- CH₃-terminated amorphous SiO₂ (4.1 Si-CH₃ nm⁻²), C atom (in C5H10O2; bonded to 3 H and C; one of 3 alike) of reacted tBuCOOH (turned into C6H13O2 (with CH3 from the slab, on Si)), at a coverage of 0.69/nm²: PBEsol ΔSCF on r2SCAN+rVV10 geometries (remark: not checked against measurements; one small patch, and a learned potential made the glass; other products may be lower) core-level C 1s binding-energy shift (relative to C bonded to 3 H and C in gaseous tBuCOOH, a mean over 3 such atoms) -1.18 eV